Simulation summary

Compound; Symmetry; Case; Functional; S at carrier concentration 1e+18 cm⁻³ and T = 300 K [uV/K]; S at carrier concentration 1e+19 cm⁻³ and T = 300 K [uV/K]; S at carrier concentration 1e+20 cm⁻³ and T = 300 K [uV/K]; S at carrier concentration 1e+21 cm⁻³ and T = 300 K [uV/K]
monoclinic Sr₆TeSe₅; C2/m; free carriers (electrons); HSE06+SOC; -486; -290; -117; -26